DFT results

## ScInO3 (No. 161)
MACE-MPA-0 (machine-learned potential) results
incompressibility: 162 GPa